1. YCu₄Zn₂ (space group I4/mmm, tetragonal): r2SCAN+rVV10 shear elastic modulus 44 GPa, elastic modulus (E) 117 GPa
2. LaNi₅In (space group P6₃/mmc, hexagonal): DFT-r2SCAN shear elastic modulus 49 GPa, elastic modulus (E) 131 GPa
3. Cu₂MgSnS₄ (space group I4̄2m, tetragonal): DFT-r2SCAN shear elastic modulus 26 GPa, elastic modulus (E) 71 GPa
4. Cs₂Te₃ (space group Cmc2₁, orthorhombic): r2SCAN+rVV10 shear elastic modulus 8 GPa, elastic modulus (E) 20 GPa
5. zinc-blende AlP (space group F-43m): r2SCAN+rVV10 shear elastic modulus 51 GPa, elastic modulus (E) 129 GPa
6. TiTa₂C₃ (space group Immm, orthorhombic): DFT-r2SCAN shear elastic modulus 230 GPa, elastic modulus (E) 555 GPa
7. Sc2NiP (space group Amm2): DFT-r2SCAN shear elastic modulus 71 GPa, elastic modulus (E) 178 GPa
8. CoZn₁₅Sn₁₆Sb₁₆As₁₆ (space group P1, triclinic): r2SCAN+rVV10 shear elastic modulus 31 GPa, elastic modulus (E) 78 GPa
9. Ir₃Si₄ (space group Pnma, orthorhombic): DFT-r2SCAN shear elastic modulus 109 GPa, elastic modulus (E) 281 GPa
10. Mn7Sb10O18Br8 (space group P-1): r2SCAN+U+rVV10 shear elastic modulus 13 GPa, elastic modulus (E) 35 GPa
11. Mg₂Rh₃Sb (space group P3̄m1, trigonal): DFT-r2SCAN shear elastic modulus 75 GPa, elastic modulus (E) 194 GPa
12. NaV₃O₈ (space group P2₁/m, monoclinic): r2SCAN+U shear elastic modulus 36 GPa, elastic modulus (E) 89 GPa
13. SrRh6Si3As (space group P-6m2): DFT-r2SCAN shear elastic modulus 86 GPa, elastic modulus (E) 225 GPa
14. La₁₆OsPd₁₅Sb₃₂ (space group I4̄2m, tetragonal): r2SCAN+rVV10 shear elastic modulus 31 GPa, elastic modulus (E) 82 GPa
15. CsCOF₃ (space group P2₁/c, monoclinic): r2SCAN+rVV10 shear elastic modulus 4 GPa, elastic modulus (E) 12 GPa
16. ilmenite-type MnSnO₃: DFT-r2SCAN shear elastic modulus 54 GPa, elastic modulus (E) 145 GPa
17. GdRuO₄ (space group C2/c, monoclinic): DFT-r2SCAN shear elastic modulus 76 GPa, elastic modulus (E) 197 GPa
18. Nb4WSi3 (space group I4/mcm): DFT-r2SCAN shear elastic modulus 130 GPa, elastic modulus (E) 327 GPa
19. Lu₁₂MnTa₃O₂₈ (space group C2, monoclinic): DFT-r2SCAN shear elastic modulus 84 GPa, elastic modulus (E) 213 GPa
20. Cu16CoIn7O32 (space group P1): r2SCAN+U shear elastic modulus 68 GPa, elastic modulus (E) 180 GPa
21. Ca₃FeAlHf₂SiO₁₂ (space group I4̄2d, tetragonal): r2SCAN+U shear elastic modulus 74 GPa, elastic modulus (E) 187 GPa
22. Y₃ZnN (space group Pm3̄m, cubic): DFT-r2SCAN shear elastic modulus 66 GPa, elastic modulus (E) 159 GPa
23. NdBN (space group Cmcm): DFT-r2SCAN shear elastic modulus 98 GPa, elastic modulus (E) 243 GPa
24. Ho₃Cu₄Ge₄ (space group Immm, orthorhombic): DFT-r2SCAN shear elastic modulus 76 GPa, elastic modulus (E) 186 GPa
25. La16Ni7TiIr8O48 (space group P-1): r2SCAN+U shear elastic modulus 53 GPa, elastic modulus (E) 143 GPa
26. V₂SiO₄ (space group Fd3̄m, cubic): DFT-r2SCAN shear elastic modulus 105 GPa, elastic modulus (E) 270 GPa
27. Mg₇FeSi₄O₁₆ (space group P1̄, triclinic): r2SCAN+U shear elastic modulus 80 GPa, elastic modulus (E) 199 GPa
28. Mg₃Ag₂ (space group I4/mmm, tetragonal): DFT-r2SCAN shear elastic modulus 31 GPa, elastic modulus (E) 79 GPa
29. Sc2Ir5AlB2 (space group P4/mbm): DFT-r2SCAN shear elastic modulus 140 GPa, elastic modulus (E) 354 GPa
30. HfB₁₂ (space group Fm3̄m, cubic): r2SCAN+rVV10 shear elastic modulus 215 GPa, elastic modulus (E) 499 GPa
31. SrLaInO4 (space group Pnma): DFT-r2SCAN shear elastic modulus 51 GPa, elastic modulus (E) 134 GPa
32. ZrCd (space group P4/nmm): DFT-r2SCAN shear elastic modulus 34 GPa, elastic modulus (E) 91 GPa